First-principles data

amorphous In2O3, O atom (neighbours In at 2.13 Å (which has 5 O), In at 2.24 Å (5 O), In at 2.29 Å (5 O), In at 2.52 Å (6 O); 2.71 Å from the defect) at an O vacancy (charge +2; the missing O was bonded to 3 In; nearest metals In at 2.2 Å, In at 2.4 Å, In at 2.6 Å, In at 3.2 Å and In at 3.6 Å), 1 eV broadening, energy scale calibrated to ZnO's measured peak | LAK with a full core hole on r2SCAN geometries (remark: not checked against measurements; a learned potential made the glass) | peak cross-section of the O K-edge absorption (1st of 5 peaks): 0.99 Mb | peak cross-section of the O K-edge absorption (2nd of 5 peaks): 0.77 Mb | peak cross-section of the O K-edge absorption (3rd of 5 peaks): 0.65 Mb | peak cross-section of the O K-edge absorption (4th of 5 peaks): 0.38 Mb | peak cross-section of the O K-edge absorption (5th of 5 peaks): 0.40 Mb
amorphous indium gallium zinc oxide with an atomic ratio of In:Ga:Zn = 10:1:1, O atom (neighbours Ga at 1.88 Å (which has 4 O), In at 2.14 Å (6 O), In at 2.22 Å (5 O), In at 2.24 Å (6 O)), defect-free, quenched sample 1, 1 eV broadening, energy scale calibrated to ZnO's measured peak | r2SCAN with half a core hole (remark: not checked against measurements; a learned potential made the glass) | peak cross-section of the O K-edge absorption (1st of 2 peaks): 1.08 Mb | peak cross-section of the O K-edge absorption (2nd of 2 peaks): 1.06 Mb
non-crystalline In-Ga oxide of metal composition In:Ga = 1:1, O atom (of a hydroxyl; neighbours Ga at 1.93 Å (which has 5 O), In at 2.12 Å (5 O); H at 0.993 Å; 0.99 Å from the defect) at interstitial H (charge +1; as a hydroxyl; nearest metals Ga at 2.4 Å, In at 2.6 Å, In at 2.6 Å, In at 2.9 Å and In at 3.2 Å), 1 eV broadening, energy scale calibrated to ZnO's measured peak | r2SCAN with half a core hole (remark: not checked against measurements; a learned potential made the glass) | peak cross-section of the O K-edge absorption (1st of 2 peaks): 1.69 Mb | peak cross-section of the O K-edge absorption (2nd of 2 peaks): 0.49 Mb
a-InGaZnO4 model prepared by cooling at 3 K/ps, O atom (neighbours Ga at 1.88 Å (which has 4 O), Ga at 1.94 Å (4 O), Zn at 2.18 Å (4 O), In at 2.31 Å (5 O); 2.68 Å from the defect) at an O vacancy (charge +2; the missing O was bonded to 1 In, 2 Ga and 1 Zn; nearest metals In at 2.2 Å, Zn at 2.4 Å, Ga at 2.5 Å, Ga at 2.8 Å and In at 3.1 Å), 1 eV broadening, energy scale calibrated to ZnO's measured peak | r2SCAN with a full core hole (remark: not checked against measurements; a learned potential made the glass) | peak cross-section of the O K-edge absorption (1st of 3 peaks): 1.24 Mb | peak cross-section of the O K-edge absorption (2nd of 3 peaks): 0.78 Mb | peak cross-section of the O K-edge absorption (3rd of 3 peaks): 0.41 Mb